Simulation summary

At the PET-OMAD-S (machine-learned potential) level, neutral As_Sb in Al₆P₃Sb₂As (C2) (36-atom supercell, elemental reference states) shows an E_f of -0.79 eV.
At the PBEsol level, neutral V_Sn in KSnP (P6₃mc) (24-atom supercell, elemental reference states) (remark: doubtful) shows an E_f of 2.68 eV.
According to PBE+D3(BJ), neutral Se_W (next to 6 Se) in ordered WS₀.₅Se₁.₅ (P3m1) (24-atom supercell, elemental reference states) has an E_f of 5.04 eV.
At the EAM (force field) level, neutral Ruᵢ in elemental ruthenium (Fm-3m) (27-atom supercell, elemental reference states) shows an E_f of 4.29 eV.
At the PBEsol level, neutral V_N (next to 6 Sc) in ordered Sc₀.₅In₀.₅N (P-3m1) (36-atom supercell, elemental reference states) shows an E_f of 3.76 eV.
At the LDA level, neutral Heᵢ in Si₆Ge₅C (Cm) (36-atom supercell, elemental reference states) (remark: doubtful: it includes the strain energy of another functional's geometry) shows an E_f of 0.88 eV.
At the PET-MAD-S 1.6 (machine-learned potential) level, neutral V_Mg (site 3 of 5) in Mg₅ZnCdSe₇ (Imm2) (28-atom supercell, elemental reference states) shows an E_f of 4.34 eV.
At the PBEsol level, neutral V_N (site 1 of 5) in Hf₂Ti₂NbN₅ (R3m) (40-atom supercell, elemental reference states) shows an E_f of 3.04 eV.